First-principles data

Calculations on Sc4GaGe3O4 (11-22) (P3m1, trigonal) with r2SCAN (remark: perhaps lowered by a distortion) yield a surface energy of 0.91 J/m².